Sn2V (P6_422), +2.4% uniaxial strain along [0001] by PET-OMat-S (machine-learned potential) -> energy relative to the unstrained cell 4.397 meV/atom, uniaxial stress, positive in tension 3.026 GPa
Ag2PbO2 (C2/c), -2% uniaxial strain along [100] by PET-MAD-S 1.6 (machine-learned potential) -> energy relative to the unstrained cell 0.853 meV/atom, uniaxial stress, positive in tension -0.753 GPa
ordered Sc0.75Al0.25N (Pm), -1% biaxial strain in the (010) plane by SCAN (remark: doubtful: it includes the strain energy of another functional's geometry) -> energy relative to the unstrained cell 0.151 meV/atom
gadolinium oxybromide (P4/nmm), -1% biaxial strain in the (001) plane by SevenNet-l3i5+D3(BJ) (machine-learned potential) -> energy relative to the unstrained cell 1.272 meV/atom, mean in-plane stress, positive in tension -1.050 GPa
ordered Ge0.25Si0.75 (Cm), -0.5% uniaxial strain along [100] by Tersoff (force field) -> energy relative to the unstrained cell 0.231 meV/atom, uniaxial stress, positive in tension -0.711 GPa
ordered In0.5Al0.5Sb (P3m1), +2% uniaxial strain along [11-20], other dimensions held by PET-OMAD-S (machine-learned potential) -> energy relative to the unstrained cell 2.973 meV/atom, uniaxial stress, positive in tension 1.496 GPa
Na2MgGeO4 (C2/m), +1.5% biaxial strain in the (001) plane by PBEsol -> energy relative to the unstrained cell 3.210 meV/atom, mean in-plane stress, positive in tension 3.542 GPa
TiSiO4 (Cmmm), +3% uniaxial strain along [001] by rigid-ion Morse (force field) -> energy relative to the unstrained cell 8.397 meV/atom, uniaxial stress, positive in tension 9.308 GPa
Ag7Li (Fm-3m), -1.6% uniaxial strain along [110] by GFN1-xTB (tight binding) -> energy relative to the unstrained cell 0.880 meV/atom, uniaxial stress, positive in tension -1.126 GPa
MgO (Fm-3m), -2.4% uniaxial strain along [111], other dimensions held by PET-OMat-S (machine-learned potential) -> energy relative to the unstrained cell 5.940 meV/atom, uniaxial stress, positive in tension -8.331 GPa
ordered Ge0.5625Si0.4375 (P3m1), +0.5% biaxial strain in the (10-10) plane by Tersoff (force field) -> energy relative to the unstrained cell 0.593 meV/atom, mean in-plane stress, positive in tension 0.891 GPa
ClO4PSn2 (Ama2), -1.6% biaxial strain in the (001) plane by PET-OMAD-S (machine-learned potential) -> energy relative to the unstrained cell 2.458 meV/atom, mean in-plane stress, positive in tension -1.453 GPa
In4TeSeS2 (P3m1), +3% biaxial strain in the (0001) plane, other dimensions held by PBE+D3(BJ) -> energy relative to the unstrained cell 12.45 meV/atom, mean in-plane stress, positive in tension 2.124 GPa
Pt2Pd2GeSi3 (Pm), -1.2% uniaxial strain along [100] by CHGNet 0.3.0 (machine-learned potential) -> energy relative to the unstrained cell 0.446 meV/atom, uniaxial stress, positive in tension -0.721 GPa
24R-silicon carbide, +4.5% shear strain between [1-100] and [0001] by Tersoff (force field) -> energy relative to the unstrained cell 12.23 meV/atom, shear stress 8.900 GPa
TiW (Cmmm), +2% biaxial strain in the (010) plane by PET-OMAD-S (machine-learned potential) -> energy relative to the unstrained cell 7.355 meV/atom, mean in-plane stress, positive in tension 3.625 GPa